Experiment gives ZnO (P63mc) a band gap of 3.3 eV (298 K). According to GW (G0W0@PBE), wurtzite ZnO (space group P63mc) has a theoretical minimum direct energy gap of 1.837 eV.